Calculated properties

compound, symmetry, case, method, remark, result
Zr4S4Te3Se, -, nanosheet, PBE, doubtful, electron work function 4.92 eV
NbV3Se8, C2/m, -, PBEsol, -, calculated VBM–CBM gap 0.00 eV
W2MoN3, P-6m2, -, PBE, -, density of states within about 0.4 eV of the Fermi energy 0.529 states/eV per atom
HfTiN2Cl2, P21/m, -, PBE+D3(BJ), -, unit-cell edge length a 8.050 Å; cell parameter along the b axis 3.381 Å; c 8.856 Å; density ρ 5.019 g/cm^3; average nearest-neighbor distance 2.190 Å; β (conventional cell) 116.7 degrees
ferroelectric LiNbO3, R3c, "Ta substituting for Nb, 1 in 8", LDA, -, unit-cell edge length a 5.074 Å; c 13.69 Å; average nearest-neighbor distance at the 6-coordinate dopant site 1.982 Å; relative change in volume per atom 0.056 %
In3GaTe3Se, Immm, -, LAK, doubtful: it includes the strain energy of another functional's geometry, enthalpy of formation -0.31 eV/atom
SrRuO3, Cmcm, "neutral O monovacancy (5-fold site), 30-atom cell, from the pure elements", MACE-MPA-0 (machine-learned potential), -, formation energy 3.68 eV
orthorhombic NiGe, -, "(100) slab, 10.6 Å film", PBEsol, -, density of states within about 0.2 eV of the Fermi energy 0.449 states/eV per atom
Zn2SSe, P3m1, -, LDA, -, enthalpy of formation -0.68 eV/atom
Ta3AlCN3, Pmm2, -, PBEsol, -, calculated VBM–CBM gap 0.00 eV
CoNiGeSi, P21/m, "(001) slab, 11.9 Å film", PET-OMat-S (machine-learned potential), -, surface energy 1.41 J m⁻²
IrPd3, Pm-3m, -, MACE-MPA-0 (machine-learned potential), -, enthalpy of formation 0.15 eV/atom